At the N12 level, Cl replacing Te (site 1 of 2) in Y<sub>6</sub>GeTe<sub>3</sub>Se<sub>2</sub> (#12) (sublattice concentration 1/9) shows a density of states within about 0.4 eV of the Fermi energy of 0.426 states/eV per atom.

At the rMS-RPBEl level, Ru replacing Ge in epsilon-Fe<sub>3</sub>Ge (sublattice concentration 1/6) shows a density of states within about 0.4 eV of the Fermi energy of 0.776 states/eV per atom, a spin polarization near the Fermi level of -19.90 %, a total spin moment m<sub>s</sub> of the cell of 43.97 μ_B and a maximum site-projected spin moment of 2.516 μ_B.

According to PBEsol, a neutral Al-on-Ag antisite (site 3 of 3) in Sr2Ag4In3Al (P-4m2) (30-atom cell) has a density of states within about 0.4 eV of the Fermi energy of 0.486 states/eV per atom.

According to r2SCAN, La<sub>4</sub>Pt<sub>6</sub>ZnHgSn<sub>8</sub> (#121) has a density of states within about 0.4 eV of the Fermi energy of 0.378 states/eV per atom.

At the HISS level, a neutral missing Sn atom (site 3 of 3) in La<sub>2</sub>Ag<sub>3</sub>CuSn<sub>4</sub> (#115) (cell size N<sub>atoms</sub> = 30) shows a density of states within about 0.4 eV of the Fermi energy of 0.323 states/eV per atom.

According to HSE06, a neutral La interstitial in SrLa2AlO (P4/mmm) (30-atom cell) has a density of states within about 0.4 eV of the Fermi energy of 0.459 states/eV per atom.

At the r2SCAN level, Br replacing Se (next to 3 Cr and 1 Mn) in AgCr<sub>4</sub>MnSe<sub>8</sub> (#119) (sublattice concentration 1/16) shows a density of states within about 0.4 eV of the Fermi energy of 0.195 states/eV per atom, a spin polarization near the Fermi level of 75.87 %, a total spin moment m<sub>s</sub> of the cell of 33 μ_B and a maximum site-projected spin moment of 4.376 μ_B.

According to HSE12s, Mn replacing Ni in Ti<sub>2</sub>NiB<sub>2</sub> (#127) (sublattice concentration 1/8) has a density of states within about 0.4 eV of the Fermi energy of 0.370 states/eV per atom.